Simulation summary

A substitutional boron impurity at the carbon site in tetragonal C2Y (I4/mmm, no. 139) (sublattice concentration 1/16) was studied in r2SCAN+SOC, where its energy of substitution equals 0.54 eV.
A substitutional zirconium impurity at the yttrium site in KS4SiY (P21, no. 4) (sublattice concentration 1/4) was studied in HSE, where its energy of substitution equals 2.22 eV.
Within GGA-PBEsol, a substitutional selenium impurity at the arsenic site in AsGa2Sb (I-42d, no. 122) (sublattice concentration 1/8) (remark: doubtful) is found to have an energy of substitution of 0.14 eV.
Within GGA-PBEsol, Cl substituting for P in MnFe4B2P (Fmmm) (1 in 4) is found to have an energy of substitution of 4.12 eV.